DFT results

According to LDA, Al<sub>2</sub>Cu<sub>4</sub>Zr<sub>3</sub> (No. 12) has a DOS near E<sub>F</sub> (about ±0.2 eV) of 0.883 states/eV per atom.